Computed values

Formula & System & Theory & Remark & Passivation reaction energy (negative if exothermic) exchanging atoms with N2 molecules and Si (Fermi level at mid-gap of Si0.75Ge0.25) [eV] \\
\hline
SiO2 on biaxially strained Si0.75Ge0.25(110) (in-plane lattice constant of Si) & Si dangling bond (backed by three Si, a centre of the Pb family) with N in place of the Si near the interface, located in Si0.75Ge0.25, interface 2 at a distance of 0.8 Å & hybrid DFT (HSE06) & one site in one model; not checked against measurements & -1.50 \\